orthorhombic ZnNiCoFeN (space group Pmmm, no. 47); r²SCAN (remark: doubtful: the cell and its end members may not have kept one structure); energy of mixing from Fe2NiZnN and Co2NiZnN in the P4/mmm structure 7.703 meV/atom